Within r2SCAN+rVV10, the etch step (*O)Si(OH)3 + HF(g) → *OH + SiF(OH)3(g) (HF breaking the last Si-O back bond; once the site has reacted with 2 H2O) on α-cristobalite SiO2(101) surface with 4.9 single silanols/nm² (1.63 nm² slab model) is found to have a bond length d_O–H in the product for the bond formed in the reaction of 0.97 Å.